formula & case & method & remark & result \\
\hline
non-crystalline InGaZnO4 & O atom (bonded to 2 Ga and 2 Zn; 3.54 Å from the defect) at an O vacancy (charge +2; the missing O was bonded to 2 In, 1 Ga and 1 Zn; nearest metals In at 2.3 Å, Zn at 2.4 Å, In at 2.5 Å, Ga at 2.8 Å and Zn at 3.3 Å) & HSE06 on r²SCAN geometries & such values missed their lab check; a learned potential made the glass & quadrupole coupling C_Q of ¹⁷O 4.25 MHz \\
amorphous In-Ga mixed oxide with a molar In-to-Ga ratio of 3:1 & O atom (bonded to 2 In and 1 Ga; 2.95 Å from the defect) at an O vacancy holding one H (charge +1; as H on metal; the missing O was bonded to 3 In and 1 Ga; nearest metals In at 2.1 Å, In at 2.4 Å, In at 2.5 Å, Ga at 3.2 Å and Ga at 3.4 Å) & DFT-r2SCAN & such values missed their lab check; a learned potential made the glass; includes a lasting rearrangement of the glass & quadrupole coupling C_Q of ¹⁷O 5.00 MHz; field-gradient asymmetry η 0.54 \\
amorphous InGaZnO_x (In/Ga/Zn molar ratio 1/2/1) & O atom (bonded to 1 In, 1 Ga and 1 Zn; 3.43 Å from the defect) at an O vacancy holding one H (charge -1; as H on metal; the missing O was bonded to 2 In and 1 Ga; nearest metals Ga at 1.6 Å, In at 1.9 Å, In at 2.3 Å, In at 3.2 Å and Zn at 3.3 Å) & LAK on r²SCAN geometries & such values missed their lab check; a learned potential made the glass; metals trap two of the electrons, and in HSE06 such forms are almost never as stable as charge +1 & quadrupole coupling C_Q of ¹⁷O 4.83 MHz \\
amorphous Ga-Zn mixed oxide with a molar Ga-to-Zn ratio of 1:5 & O atom (bonded to 1 Ga and 3 Zn; 3.14 Å from the defect) at interstitial H (charge -1; as H on metal; nearest metals Zn at 1.6 Å, Zn at 1.7 Å, Zn at 2.2 Å, Zn at 2.8 Å and Zn at 3.2 Å) & DFT-r2SCAN & such values missed their lab check; a learned potential made the glass; usually not the lowest form at this charge; includes a lasting rearrangement of the glass & quadrupole coupling C_Q of ¹⁷O 2.83 MHz; field-gradient asymmetry η 0.09 \\
amorphous Ga-Zn mixed oxide with a molar Ga-to-Zn ratio of 5:1 & O atom (bonded to 3 Ga; 3.76 Å from the defect) at an O vacancy holding two H (charge +2; as one H on metal and a hydroxyl; the missing O was bonded to 2 Ga and 2 Zn; nearest metals Ga at 1.8 Å, Zn at 2.2 Å, Ga at 2.3 Å, Zn at 2.5 Å and Ga at 3.2 Å) & HSE06 on r²SCAN geometries & such values missed their lab check; a learned potential made the glass & quadrupole coupling C_Q of ¹⁷O 4.42 MHz \\
amorphous In-Ga-Zn oxide (In:Ga:Zn = 4:2:3) & O atom (bonded to 3 In and 1 Zn; to 2 In and 1 Zn without the defect; 2.94 Å from the defect) at an O vacancy holding one H (charge +1; as H on metal; the missing O was bonded to 3 In and 1 Zn; nearest metals In at 1.9 Å, Zn at 2.0 Å, In at 2.5 Å, In at 3.1 Å and Zn at 3.5 Å) & HSE06 on r²SCAN geometries & such values missed their lab check; a learned potential made the glass & quadrupole coupling C_Q of ¹⁷O -2.26 MHz \\
amorphous InGaZnO_x (In/Ga/Zn molar ratio 2/1/1) & O atom (bonded to 1 In, 1 Ga and 1 Zn; 2.76 Å from the defect) at interstitial H (charge -1; as H on metal; nearest metals Ga at 1.8 Å, In at 2.0 Å, Zn at 2.5 Å, In at 3.1 Å and Ga at 3.2 Å) & DFT-r2SCAN & such values missed their lab check; a learned potential made the glass; usually not the lowest form at this charge & quadrupole coupling C_Q of ¹⁷O 4.12 MHz; field-gradient asymmetry η 0.76 \\
amorphous InGaZnO_x (In/Ga/Zn molar ratio 2/2/1) & O atom (bonded to 3 In and 1 Ga; 3.55 Å from the defect) at interstitial H (charge +1; as a hydroxyl; nearest metals Ga at 2.3 Å, Ga at 2.3 Å, Zn at 2.4 Å, Zn at 2.5 Å and In at 2.6 Å) & DFT-r2SCAN & such values missed their lab check; a learned potential made the glass; includes a lasting rearrangement of the glass & quadrupole coupling C_Q of ¹⁷O 2.68 MHz; field-gradient asymmetry η 0.56 \\
amorphous Ga-Zn mixed oxide with a molar Ga-to-Zn ratio of 1:2 & O atom (bonded to 4 Zn; 2.13 Å from the defect) at an O vacancy holding one H (charge -1; as H on metal; the missing O was bonded to 4 Zn; nearest metals Zn at 1.6 Å, Zn at 1.8 Å, Zn at 1.9 Å, Zn at 2.1 Å and Zn at 2.9 Å) & HSE06 on r²SCAN geometries & such values missed their lab check; a learned potential made the glass; it may ionize in a larger cell; metals trap two of the electrons, and in HSE06 such forms are almost never as stable as charge +1 & quadrupole coupling C_Q of ¹⁷O 0.44 MHz \\
amorphous InGaZnO_x (In/Ga/Zn molar ratio 5/1/3) & O atom (bonded to 3 In; to 3 In and 1 Ga without the defect; 3.22 Å from the defect) at an O vacancy holding two H (charge +2; as one H on metal and a hydroxyl; the missing O was bonded to 3 In and 1 Zn; nearest metals In at 2.1 Å, In at 2.1 Å, In at 2.6 Å, Zn at 2.7 Å and In at 3.6 Å) & DFT-r2SCAN & such values missed their lab check; a learned potential made the glass; includes a lasting rearrangement of the glass & quadrupole coupling C_Q of ¹⁷O 2.53 MHz; field-gradient asymmetry η 0.78 \\
amorphous InGaZnO_x (In/Ga/Zn molar ratio 3/1/1) & O atom (bonded to 4 In; 2.79 Å from the defect) at an O vacancy (charge 0; the missing O was bonded to 3 In and 1 Ga; nearest metals In at 2.1 Å, In at 2.1 Å, Ga at 2.2 Å, In at 2.4 Å and In at 2.6 Å) & DFT-r2SCAN & such values missed their lab check; a learned potential made the glass; it may ionize in a larger cell & quadrupole coupling C_Q of ¹⁷O 2.46 MHz; field-gradient asymmetry η 0.52 \\
amorphous In-Zn oxide (In:Zn = 1:3) & O atom (bonded to 2 In and 2 Zn at 2.01 to 2.29 Å), defect-free, quenched sample 4 & HSE06 on r²SCAN geometries & such values missed their lab check; a learned potential made the glass & quadrupole coupling C_Q of ¹⁷O 3.63 MHz \\